At the r2SCAN+rVV10 level, chalcopyrite CuGaTe2 (I-42d) (no spin) shows a density of 6.00 g/cm³ and a cohesive energy of 3.36 eV/atom. Measurements on CuGaTe2 (I-42d) find a cohesive energy of 3.239 eV per atom (heat of atomization). Measurements on CuGaTe2 (chalcopyrite, I-42d) find a density of 5.99 g/cm³. At the r²SCAN level, Zr5Co (No. 63) (no spin) shows a density of 6.82 g/cm³, a cohesive energy of 5.55 eV/atom and a states at Fermi level of 0.924 per eV per atom. According to r2SCAN+rVV10, thiospinel copper cobalt sulfide has a density of 4.96 g/cm³, an energy above competing phases of -43 meV/atom, a cohesive energy of 4.31 eV/atom and a states at Fermi level of 0.57 per eV per atom. Experimentally, CuCo2S4 (Fd-3m) has a density of 4.84 g/cm³ (carrollite). At the r²SCAN level, η-Fe5Si3 shows a density of 6.61 g/cm³, an energy above competing phases of 6 meV/atom, a cohesive energy of 4.91 eV/atom and a states at Fermi level of 0.56 per eV per atom. Experimentally, Fe5Si3 (P63/mcm) has a density of 6.55 g/cm³ (hexagonal). At the r²SCAN level, Zr6Os7Ga16 (No. 225) shows a density of 10.53 g/cm³, an energy above competing phases of 105 meV/atom, a cohesive energy of 5.07 eV/atom and a states at Fermi level of 0.41 per eV per atom. According to r²SCAN, SrNiAl4Si2 (No. 123) has a density of 3.65 g/cm³, an energy above competing phases of 6 meV/atom, a cohesive energy of 4.19 eV/atom and a states at Fermi level of 0.21 per eV per atom. According to r2SCAN+rVV10, rock-salt strontium monoselenide (No. 225) has a density of 4.55 g/cm³, an energy above competing phases of -511 meV/atom and a cohesive energy of 4.71 eV/atom. In the lab, it shows a density of 4.54 g/cm³ and a cohesive energy of 776 kJ/mol (heats of formation). According to r²SCAN, HfCuSi2 (No. 129) has a density of 8.22 g/cm³, an energy above competing phases of 8 meV/atom, a cohesive energy of 5.37 eV/atom and a states at Fermi level of 0.34 per eV per atom. According to r2SCAN+rVV10, Na6(PO4)2·H2O (No. 15) has a density of 2.77 g/cm³, an energy above competing phases of -6 meV/atom and a cohesive energy of 4.53 eV/atom. At the r²SCAN level, Sr3FeO6 (P21/c) shows a density of 4.93 g/cm³, an energy above competing phases of 115 meV/atom and a cohesive energy of 4.98 eV/atom. According to r2SCAN+U, AlVO3 (No. 2) has a density of 4.03 g/cm³ and an energy above competing phases of 25 meV/atom. At the r²SCAN level, defect chalcopyrite mercury selenogallate shows a density of 5.95 g/cm³, an energy above competing phases of -31 meV/atom and a cohesive energy of 2.93 eV/atom. In experiments on it, the density is 6.1 g/cm³ (tetragonal). At the r2SCAN+U+rVV10 level, NH4FePO4·H2O (No. 7) shows a density of 2.63 g/cm³ and an energy above competing phases of -8 meV/atom. Experimentally, NH4FePO4(H2O) (orthorhombic, Pmn21) has a density of 2.57 g/cm³. At the r²SCAN level, DyFe6GaGe5 (P-6m2) shows a density of 8.33 g/cm³ and an energy above competing phases of 12 meV/atom. According to r²SCAN, Cu2MgO2 (I41/amd) has a density of 5.31 g/cm³, an energy above competing phases of 265 meV/atom and a cohesive energy of 4.27 eV/atom. At the HSE06 level, Ca3LaCr2Ti2O12 (No. 1) shows a density of 4.87 g/cm³ and an energy above competing phases of 22 meV/atom. According to r²SCAN, calcium monoaluminate (No. 11) has a density of 3.64 g/cm³, an energy above competing phases of -13 meV/atom and a cohesive energy of 6.27 eV/atom. In the lab, CaAl2O4 (P21/c) shows a density of 2.98 g/cm³ (printed as relative density). According to r²SCAN, rock-salt magnesium monoxide has a density of 3.63 g/cm³, an energy above competing phases of -1584 meV/atom and a cohesive energy of 5.26 eV/atom. Experimentally, it has a density of 3583 kg/m³ (periclase) and a cohesive energy of 5.25 eV per atom (heat of vaporization). At the r²SCAN level, Ti2NbC (No. 12) shows a density of 5.83 g/cm³, an energy above competing phases of 80 meV/atom, a cohesive energy of 6.34 eV/atom and a states at Fermi level of 0.82 per eV per atom. According to r²SCAN, CoIn2 (No. 225) has a density of 7.96 g/cm³, an energy above competing phases of 141 meV/atom, a cohesive energy of 3.04 eV/atom and a states at Fermi level of 0.87 per eV per atom. As measured, CoIn2 (CuMg2 type, Fddd) has a density of 8.68 g/cm³. At the r2SCAN+rVV10 level, zirconium chloronitride (No. 166) shows a density of 4.50 g/cm³, an energy above competing phases of -194 meV/atom and a cohesive energy of 6.22 eV/atom. At the r2SCAN+rVV10 level, Ba9Y2Si6O24 (R-3) shows a density of 5.13 g/cm³, an energy above competing phases of 9 meV/atom and a cohesive energy of 6.46 eV/atom. At the r²SCAN level, B2 RuGa (Pm-3m) shows a density of 10.52 g/cm³, an energy above competing phases of 5 meV/atom, a cohesive energy of 4.89 eV/atom and a states at Fermi level of 0.88 per eV per atom. At the r²SCAN level, Pd5P (No. 12) shows a density of 10.47 g/cm³, an energy above competing phases of 26 meV/atom, a cohesive energy of 4.33 eV/atom and a states at Fermi level of 0.46 per eV per atom.